crystal, space group, case, theory, result
Hf2ZrTa3Cu2, #107, -, DFT (r2SCAN), heat of formation 0.12 eV/atom
ZnAlAsSe, #160, -, hybrid DFT (HSE06), calculated energy gap 2.35 eV
Ba2Ag2S2Se, #12, -, AM05, calculated smallest direct gap 1.205 eV
InAlTe2, #8, -, rVV10, heat of formation -0.37 eV/atom
BiInO2S, #99, -, DFT (LDA), modulus of rigidity (Hill average) 29.57 GPa; Young's modulus E in the Hill approximation 80.59 GPa; elastic tensor component C11 163.3 GPa; elastic tensor component C12 94.30 GPa; elastic tensor component C13 60.83 GPa
Rb3K3TeS2Se3, #146, under uniaxial strain of +0.75% in the [1-100] direction, DFT (PBEsol), minimum optical phonon frequency ω_min at the Γ point (imaginary modes negative) 28.13 1/cm
W6IrAl, Pm-3, -, DFT (PBEsol), room-temperature resistivity 82.8 μΩ-cm
Ni6Ge2Si, P-62m, -, PET-OMat-S (machine-learned potential), modulus of rigidity (Hill average) 38.09 GPa; Young's modulus E in the Hill approximation 104.9 GPa; elastic tensor component C11 269.9 GPa; elastic tensor component C12 129.2 GPa; elastic tensor component C13 166.4 GPa; elastic tensor component C33 145.1 GPa